HSE06 gives Cs2AgAuS2 in C2/m, #12 a calculated band gap of 2.81 eV.
HSE06 gives CrB2O3F2 in C2/m, #12 a calculated band gap of 3.27 eV.
r2SCAN predicts that Mo3MnCo2B4 in Pmm2, #25 has a calculated band gap of 0.00 eV.
HSE06 predicts that La2H5 in I41/amd, #141 has a calculated band gap of 0.00 eV.